Within LDA, SrPdAl3 [I4mm] is found to have a near-Fermi-level density of states (DOS, window half-width ≈ 0.2 eV) of 0.457 states/eV per atom.

NaAgLiSb [P63mc] (+0.5% isotropic strain within the (0001) plane) was studied in PBEsol, where its V/N equals 22 Å3/atom.